Simulation summary

LaNiO2(O2) (space group P-1) | r2SCAN+U | average linear thermal expansivity at room temperature from a full QHA calculation with r2SCAN+U 7.9 ppm/K | percentage of the positive CTE contribution offset by negative-Grüneisen modes at room temperature (r2SCAN+U) 5 %
NaAgAl2F8 (space group P21/m) | derived from HSE06, and from the study of self-trapping (r2SCAN, with the carrier's self-interaction removed), with any spin-orbit correction | calculated band gap (including any spin-orbit correction) minus the self-trapped hole level depth 1.64 eV
Sc$_7$Pd$_{39}$BeSn$_8$Si (space group Imm2) | GGA-PBEsol | calculated density 9.75 g cm⁻³ | energy above the convex hull of competing phases 67 meV/atom | density of states at the Fermi level 0.22 per eV per atom
Ni$_9$Pt (space group P4/nmm) | r²SCAN | formation energy per atom 0.03 eV per atom; vs experiment: Pt0.1Ni0.9 (alloy, Fm-3m): formation enthalpy = -2.72 kJ/mol (298 K, solid solution, from solid Pt and Ni)